DFT results

* prereaction complex for the addition MoO$_2$Cl$_2$(g) + H$_2$O(g) → MoO(OH)$_2$Cl$_2$(g), calculated as a singlet: ωB97X-D3(BJ) H-O distance (bond that the reaction breaks) 0.97 Å, H-O Mayer bond order (bond that the reaction breaks) 0.96, Mo-O distance (bond that the reaction forms) 2.43 Å, Mo-O Mayer bond order (bond that the reaction forms) 0.23, H-O distance (bond that the reaction forms) 3.51 Å, H-O Mayer bond order (bond that the reaction forms) 0.00
* AuAl$_2$ intermetallic (Fm$\bar{3}$m), V_Al–C complex, C with 4 Al and 1 Au neighbors, host Au shifted to off-lattice positions: RPBE on rescaled r2SCAN geometries (remark: not checked against measurements) binding energy of interstitial C to the vacancy (positive if they attract, without zero-point energy) 1.16 eV, binding energy of interstitial C to the vacancy (positive if they attract, with zero-point energy from r2SCAN) 1.17 eV
* an O vacancy with added H near the interface of amorphous SiO2 on amorphous InGaZnO4 (model 2), 5.7 Å into the amorphous SiO2 from interface 1: r²SCAN (remark: one site in one model; not checked against measurements) binding energy (positive if bound) relative to a free H atom (charge +1 before and after) 3.97 eV, binding energy (positive if bound) relative to a free H atom (charge 0 before and after) 1.29 eV, binding energy (positive if bound) relative to a free H atom (Fermi level at the CBM of amorphous InGaZnO4) 2.13 eV
* gaseous Y(iPr-guan)3, from the crystal with space group P-1, 2 formula units per primitive cell: rev-vdW-DF2 dipole moment 0.03 D, lowest harmonic wavenumber 31 cm-1, mean Y-N bond length 2.380 Å
* an isolated pair of neutral Ti and Ge atoms, lowest electronic state found, spin-unrestricted: scalar-relativistic r2SCAN expectation value of S² (1.2 Å apart) 2.01, expectation value of S² (1.3 Å apart) 2.01, expectation value of S² (1.4 Å apart) 2.01, expectation value of S² (1.5 Å apart) 2.02, expectation value of S² (1.6 Å apart) 2.01, expectation value of S² (1.8 Å apart) 2.02
* amorphous SiO2 with 4.1 OH per nm², RuO4 adsorbed on a full inhibitor layer of butyl(dimethylamino)dimethylsilane (bound by SiMe2(nBu)(NMe2) + H* → SiC6H15* + C2H7N; 2.1 per nm²), 1.45 nm² cell: transition-state theory on optB88-vdW//r2SCAN+rVV10 (remark: not checked against measurements; one patch of a glass that a learned potential made; the slab has a lower form; with estimated vibrations) Arrhenius activation energy of molecular desorption (250 °C) 0.57 eV, log10 of the rate constant of molecular desorption in s⁻¹ (150 °C) 8.6, log10 of the rate constant of molecular desorption in s⁻¹ (250 °C) 9.9, log10 of the rate constant of molecular desorption in s⁻¹ (350 °C) 10.8
* La- and W-codoped o-HfO$_2$ (Pca2₁), La at 6.25% and W at 3.12% of the cation sublattice, fully relaxed, one Hf$_{29}$La$_2$WO$_{64}$ SQS, uniform switching through the tetragonal P4_2/nmc structure: r²SCAN (remark: not checked against measurements) switching barrier 52.9 meV per formula unit, energy of the reversed state relative to the start, with the dopants left in place -10.3 meV per formula unit, spontaneous polarization (half the charge switched along c) 49.1 μC/cm²
* gas-phase dissociative electron attachment e⁻ + Al(allyl)3 → Al(allyl)2⁻ + allyl: B2GP-PLYP-D3(BJ)//ωB97X-D3(BJ) (remark: not checked against measurements) thermochemical threshold energy at 0 K 1.50 eV
* Rh (Fm$\bar{3}$m), C hopping between interstitial positions: r2SCAN + harmonic transition-state theory (remark: this method missed its lab check on diffusivities) log10 of the diffusivity in m²/s (100 °C) -28.2, log10 of the diffusivity in m²/s (400 °C) -18.4, log10 of the diffusivity in m²/s (800 °C) -13.8, activation energy of diffusion (Arrhenius slope at 400 °C) 1.63 eV, log10 of the diffusion prefactor D0 in m²/s (400 °C) -6.2
* amorphous phase of InGaZnO$_4$ (270 K/ps quench), O atom (neighbours Ga at 1.82 Å (which has 3 O), Zn at 2.07 Å (4 O), Zn at 2.12 Å (5 O), In at 2.38 Å (6 O); 2.65 Å from the defect) at an O vacancy (charge +1; the missing O was bonded to 2 Ga and 1 Zn; nearest metals Ga at 1.8 Å, Ga at 2.0 Å, Zn at 2.5 Å, Zn at 3.1 Å and In at 3.3 Å): HSE06 on r2SCAN geometries (remark: not checked against measurements; a learned potential made the glass; this form is never the stable one in HSE06) isotropic ¹⁷O hyperfine coupling -34.9 MHz, principal ¹⁷O hyperfine value (smallest in size) -19.0 MHz, principal ¹⁷O hyperfine value (middle in size) -19.4 MHz, principal ¹⁷O hyperfine value (largest in size) -66.1 MHz
* bare wurtzite ZnO(10$\bar{1}$0) surface, Hf atom (in C4H12HfN2; bonded to 2 N, and to 3 O of the surface) of the adsorbed product of the step Hf(NMe2)3* → Hf(NMe2)2* + NMe2* (earlier: Hf(NMe2)4 dissociates at its bond to NMe2), adsorbed at an areal density of 0.75/nm²: PBEsol ΔSCF on r2SCAN+rVV10 geometries (remark: its lab check passed, but had no case like this; its calibration, in a metal, may not carry over; the product may have lower forms; less sure for a transition metal in a compound) core-level Hf 4f7/2 binding energy (from the vacuum level of the adsorbate-free surface, calibrated to one measured line) 21.21 eV
* Si(100)-(2×1), with one OH and one H on each dimer, and every OH on the same side of the row, C atom (in C3H7O; bonded to 3 H and C; one of 2 alike) of reacted acetone (turned into C3H7O (with H from the slab, on Si)), coverage 0.85 per nm²: r2SCAN ΔSCF on r2SCAN+rVV10 geometries (remark: other products may be lower) core-level C 1s binding energy (from the vacuum level of the adsorbate-free surface, calibrated to one measured line) 289.08 eV
* Ir (Fm$\bar{3}$m), Se substituting for Ir at the unstable stacking fault for 1/6[11$\bar{2}$] slip on (111): r²SCAN (remark: not checked against measurements) segregation energy (on the site nearest the fault plane, negative if bound) -0.557 eV, change in the fault energy per 1% of sites (estimated for a dilute random solution) -38.9 mJ/m²
* free-standing GeO$_2$ in the rutile structure (P42/mnm, (110) slab, thickness = 4 cation layers), 2×1 supercell, 1 H$_2$O adsorbed on each surface per 36 Å² cell: LDA on r2SCAN+rVV10 geometries (remark: the same calculation in r2SCAN+rVV10 missed its lab check) surface energy (mean of both faces, relative to the crystal and free H2O at 0 K) 0.5 J/m2, energy change from the bare film (per H2O taken up, negative if favorable) -1.761 eV
* unsupported 6-cation-layer (001) slab cleaved from ferroelectric o-HfO$_2$ (Pca21), P along [001], 1×2 supercell, 2 each of OH⁻ on the (+) polar surface and H⁺ on the (−) polar surface, Hf-site doping with 1 Ca plus 1 O vacancy per 52 Å² supercell, Ca in cation layer 1 counted from the (−) surface: r2SCAN+rVV10 (remark: not checked against measurements; sensitive to the arrangement of H; the k-mesh can miss a band edge) ionisation energy (polarization's positive face) 6.76 eV, ionisation energy (polarization's negative face) 5.64 eV, electron affinity (polarization's positive face) 2.50 eV, electron affinity (polarization's negative face) 1.38 eV, calculated band gap (counting any surface states) 4.3 eV
* Co(cyclo[C(CHCH3)CHCHCHCH]) adsorbed on Si-terminated CoSi2(111): optB88-vdW//rev-vdW-DF2 (remark: the same calculation in rev-vdW-DF2 missed its lab check) formation energy (against Co(s), CH4(g) and H2(g)) 5.55 eV
* vacancy–impurity complex O_B–V_N in 2D h-BN (free-standing monolayer): HSE (remark: the same atoms are lower as another defect; not checked against measurements) binding energy (positive if they attract) (between neutral defects) 6.52 eV
* bare (100) face of TiN, reaction MoCp2H2 → MoH2(C5H5)* + C5H5* (MoCp2H2 = bis(cyclopentadienyl)dihydridomolybdenum), 1.16 nm² supercell: r2SCAN+rVV10 (remark: this method missed its lab check on barriers; a higher saddle may lie on the way; crowded by its periodic images) transition-state energy (relative to the separated reactants) -2.08 eV
* Si4O5N2 on Si(001), O atom (bonded to 2 Si at 1.62 to 1.64 Å with an angle of 123°; 0.4 Å from the defect's centre; 1.4 Å into the amorphous Si4O5N2 from the interface) at an N vacancy (charge 0; spin moment 1 μB; 1.0 Å into the amorphous Si4O5N2 from the interface) in a stack: r2SCAN ΔSCF on HSE06 geometries (remark: atoms' shifts narrowly missed their lab check; one small model of the interface; the mean of any spin-split line; atoms move off their sites) core-level O 1s binding-energy shift (relative to the same atom without the defect) 0.85 eV
* reaction H2* → 2 H* on Si/Ti-terminated C54-TiSi2(131) (axes a < b < c): harmonic transition-state theory on RPBE//rev-vdW-DF2 log10 of the forward rate constant in s⁻¹ (200 °C) 7.6, log10 of the forward rate constant in s⁻¹ (300 °C) 8.3, log10 of the forward rate constant in s⁻¹ (400 °C) 8.8, log10 of the backward rate constant in s⁻¹ (300 °C, per site at unit coverages) 8.9, log10 of the reaction probability per collision from the gas (300 °C) -4.5
* a-GaZnO (Ga:Zn = 1:1), Ga atom (neighbours O at 1.80, 1.83, 1.91 and 1.96 Å; nearest metal Zn at 2.83 Å; 3.11 Å from the defect) at an O vacancy (charge +1; the missing O was bonded to 1 Ga and 3 Zn; nearest metals Zn at 1.6 Å, Zn at 1.7 Å, Zn at 2.4 Å, Ga at 3.1 Å and Ga at 3.3 Å): LAK on r2SCAN geometries (remark: a learned potential made the glass; this form is never the stable one in HSE06) net s spin on the atom (in its PAW sphere) 0.002 electrons, net p spin on the atom (in its PAW sphere) 0.000 electrons, net d spin on the atom (in its PAW sphere) 0.000 electrons
* Mo(110), with half a layer of O in threefold hollows (2×1), N atom (bonded to 2 H and C, and to Mo of the surface) of intact adsorbed BuNH2, coverage 0.89 per nm²: PBEsol ΔSCF on r2SCAN+rVV10 geometries (remark: not checked against measurements) core-level N 1s binding-energy shift (relative to N bonded to 2 H and C in gaseous BuNH2, after adding the adsorbate-free surface's work function) 0.23 eV
* Ge, Ru$_{\mathrm{Ge}}$: DD-RSH-CAM (remark: an unsure finite-size correction; unreliable, as a larger cell changes the relaxation energy greatly; this method missed its lab check on levels) mean phonon energy (hole capture at charge -1) 21 meV
* Cu_W in free-standing monolayer 2H-WSe$_2$: r2SCAN+rVV10 (remark: such values missed their lab check) transition level above valence band (-1/-2) 2.00 eV, transition level below conduction band (-1/-2) -0.30 eV, transition level relative to the vacuum level (-1/-2) -3.34 eV
* Co(0001) with adsorbed CHCHCHCHCHC: RPBE//rev-vdW-DF2 (remark: the same calculation in rev-vdW-DF2 missed its lab check) formation energy (against CH4(g) and H2(g)) 8.36 eV
* perovskite SrTiO3 with 1 Al for Ti and 1 F for O in 4 formula units, lowest arrangement found, stress-free, space group P4, pseudocubic axes a ≤ b ≤ c: PBEsol on r2SCAN+rVV10 geometries (remark: not checked against measurements) mean Born effective charge of Al along a 4.07 e, mean Born effective charge of Al along b 4.07 e, mean Born effective charge of Al along c 3.38 e, mean Born effective charge of O along a -2.93 e, mean Born effective charge of O along b -2.93 e, mean Born effective charge of O along c -2.71 e
* gaseous TaCl2Br, name: bromodichlorotantalum: ωB97M-V without VV10//ωB97X-D3(BJ) (remark: a ground state's spin is unsure) dipole moment 0.96 D
* the gas-phase dissociation Rh(acac)2 → Rh(acac) + acac, acac: acetylacetonato: PBE0-D3(BJ)//ωB97X-D3(BJ) (remark: not checked against measurements; a ground state's spin is unsure) bond dissociation energy at 0 K 4.03 eV
* oxygen vacancy near the interface of nitridation-treated SiO$_2$ on the polar surfaces of 4H-SiC, interface 2: nitrided SiO$_2$/4H-SiC(000$\bar{1}$), C face, depth into amorphous SiO$_2$: 2.3 Å, site coordination: 2 Si: TASK (remark: one site in one model; shallow levels aren't counted) stable charge with the Fermi level at the VBM of 4H-SiC 2 e, stable charge with the Fermi level at the CBM of 4H-SiC 0.00 e
* bare Al(111), C atom (in CH3; bonded to 3 H, and to Al of the surface) of reacted GaMe3 (split into C2H6Ga (on Al) and CH3 (on Al)), coverage 0.91 per nm²: PBEsol ΔSCF on r2SCAN+rVV10 geometries (remark: its lab check passed, but had no case like this; other products may be lower) core-level C 1s binding energy (from the Fermi level, calibrated to one measured line) 283.19 eV
* V$_8$N (vanadium nitride) (P4$_2$/mnm), at the r2SCAN equilibrium geometry: HSE06 + Boltzmann transport with a constant mean free path (remark: the same calculation in r2SCAN missed its lab check; so anisotropic that a polycrystal's value can lie far from the mean) ordinary weak-field Hall coefficient at 295 K (negative if electron-like) (field along a) 1.87 ×10⁻¹⁰ m³/C, ordinary weak-field Hall coefficient at 295 K (negative if electron-like) (field along c) 1.40 ×10⁻¹⁰ m³/C, ordinary weak-field Hall coefficient at 295 K (negative if electron-like) (averaged over directions) 1.71 ×10⁻¹⁰ m³/C
* (111) SrTiO$_3$/SrHfO$_3$ perovskite SL, 2 and 2 cation planes in turn, stress-free, space group Pc, pseudocubic axes a ≤ b ≤ c, single domain at 0 K and fixed strain: DFT-LDA (remark: the same calculation in r2SCAN+rVV10 missed its lab check; omits the quantum motion that keeps real SrTiO3 non-polar) mean static permittivity 79.1, static permittivity normal to the layers 58.7, static permittivity along a 78.3, static permittivity along b 79.6, static permittivity along c 79.6